First-principles data

formula & functional & minimum adsorbate–surface C–Si distance [Å] & minimum adsorbate–surface N–Si distance [Å] & minimum adsorbate–surface N–Ni distance [Å] & length of the C–H bond in the adsorbed state [Å] & length of the C–N bond in the adsorbed state [Å] & length of the N–H bond in the adsorbed state [Å] \\
\hline
CH2NH adsorbed on the (010) surface of NiSi with mixed Ni/Si termination (lattice parameters b < a < c) & rev-vdW-DF2 & 1.93 & 1.79 & 2.17 & 1.10 & 1.47 & 1.02 \\